First-principles data

Q: What does DFT (PBEsol) give for Ca7Bi3O2 (space group I4/mmm)?
A: The lowest optical phonon frequency at Γ (imaginary shown as negative) is 43.36 cm^-1.

Q: What does MACE-MPA-0 (machine-learned potential) give for LaSH (space group P-6m2)?
A: The lowest optical phonon frequency at Γ (imaginary shown as negative) is 168.5 cm^-1.

Q: What does SevenNet-0 (machine-learned potential) give for Tl2Cu2HfSe4 (space group C2/m)?
A: The lowest optical phonon frequency at Γ (imaginary shown as negative) is 21.92 cm^-1.

Q: What does DFT (PBEsol) give for Hf2TaWCr8 (space group P-4m2)?
A: The lowest optical phonon frequency at Γ (imaginary shown as negative) is 108.2 cm^-1.

Q: What does vdW-DF-C09 give for SiH8 (space group I-4m2) (at 0.5 gigapascals)?
A: The lowest optical phonon frequency at Γ (imaginary shown as negative) is 27.55 cm^-1.

Q: What does SevenNet-l3i5 (machine-learned potential) give for Ta2CoAg (space group Pmm2)?
A: The lowest optical phonon frequency at Γ (imaginary shown as negative) is -29.78 cm^-1.

Task: estimate the HSE06 hybrid DFT result for SrCa3Au4 (space group P3m1).
Answer: lowest optical phonon frequency at Γ (imaginary shown as negative) 16.26 cm^-1

Q: What does SevenNet-l3i5 (machine-learned potential) give for Sr2ScAuO6 (space group Fm-3m)?
A: The lowest optical phonon frequency at Γ (imaginary shown as negative) is -134.6 cm^-1.

Q: What does MACE-MPA-0 (machine-learned potential) give for CoAgCuAl5 (space group P3m1)?
A: The lowest optical phonon frequency at Γ (imaginary shown as negative) is 64.54 cm^-1.

Task: estimate the PET-MAD-S 1.6 (machine-learned potential) result for CaIn2Pb (space group P4/mmm).
Answer: lowest optical phonon frequency at Γ (imaginary shown as negative) 31.30 cm^-1

Task: estimate the PET-OMat-S (machine-learned potential) result for Pd2Cd (space group C2/m).
Answer: lowest optical phonon frequency at Γ (imaginary shown as negative) 90.88 cm^-1

Task: estimate the DFT (PBEsol) result for NbNi2Si (space group Fm-3m).
Answer: lowest optical phonon frequency at Γ (imaginary shown as negative) 126.6 cm^-1 and refractive index at 193 nm 1.750